DFT results

compound	symmetry	functional	remark	enthalpy of formation [eV/atom]
Pt-Al compound Pt7Al	Fm-3m, no. 225	r2SCAN+rVV10	-	-0.35
Ca-Mg-Cu compound CaMgCu	P4/nmm, no. 129	HSE06	doubtful: it includes the strain energy of another functional's geometry	-0.08
BaZnOS	P63mc	BLYP	doubtful: it includes the strain energy of another functional's geometry	-1.98
AgBS2	C2/c, no. 15	vdW-DF3-opt1	-	-0.33
Hg2Cd2Se2TeS	P1, no. 1	AM05	-	-0.35
lutetium oxide Lu4O	Pm-3m, no. 221	HSE06	doubtful: it includes the strain energy of another functional's geometry	-1.02
Y-Ag-Ni compound YAgNi	Imma, no. 74	HSE06	doubtful: it relaxed to a cell whose proportions differ from the given one's by over 8%	-0.17
In3SnPb2Sb3	R3	HSE06	-	0.00
Ti-Pt-Cu compound TiPtCu2	P4/mmm, no. 123	r2SCAN	-	-0.32
Rb2NbO3F	I4mm, no. 107	r2SCAN+D3(BJ)-ATM	doubtful: it includes the strain energy of another functional's geometry	-2.82
Ba2CuAgCd2S5	Cm, no. 8	SG4	-	-1.00
cesium hafnium selenide Cs2HfSe3	Cmcm, no. 63	HSE06	-	-1.54
ordered K0.75Rb0.25Br	Cmmm, no. 65	LDA	doubtful: it includes the strain energy of another functional's geometry	-1.98
BaSrNb2O6	Fm-3m	HSE06	-	-2.89
CuFe2IO6	R3, no. 146	PBEsol	-	-0.76
Pd9Al2Sn	P-3m1	PET-OMAD-S (machine-learned potential)	-	-0.61
zirconium niobium titanium silicide Zr2NbTiSi4	Pm, no. 6	LDA	doubtful: it includes the strain energy of another functional's geometry	-0.85
La-Hf-Co-Ir compound LaHf2CoIr	Cmcm, no. 63	r2SCAN	-	-0.50
cesium potassium tin oxide CsKSn2O3	C2, no. 5	r2SCAN	-	-1.56
GaAl2InAs2PSb	Pm, no. 6	r2SCAN	-	-0.41
barium yttrium lutetium oxide Ba4Y3LuO10	Cm, no. 8	MACE-MPA-0 (machine-learned potential)	-	-3.22
Nb-Ti compound NbTi3	I4/mmm, no. 139	PBEsol	-	0.08
magnesium tantalum nitride Mg2TaN3	C2/c, no. 15	rev-vdW-DF2	doubtful: it includes the strain energy of another functional's geometry	-1.30
Ta-Nb-Ru compound TaNbRu3	Cmcm, no. 63	PBEsol	-	-0.15